DFT results

We ran transition-state theory on rev-vdW-DF2//r2SCAN+rVV10 (no better than guessing on published processes) on the initial uptake of Mo(CO)6 after the inhibitor trichloro(propyl)silane (100 Pa; a full layer wherever it stays) on clean W(110) vs. a-Si₃N₄ bearing 4.3 NH₂/nm² and 4.3 NH/nm² (precursor partial pressure 10 Pa) (remark: this method missed its lab check on sticking probabilities; first steps on ideal surfaces, not a film's selectivity; one patch of a glass that a learned potential made; the slab has a lower form; this approach missed its lab check on selectivity; uptake on Si3N4 may be too low; uptake on W(110) is rough) and found that its log10 of the uptake selectivity for W(110) over Si₃N₄ (ratio of rates) at 150 °C is 29.2 and its log10 of the uptake selectivity for W(110) over Si₃N₄ (ratio of rates) at 250 °C is 24.4.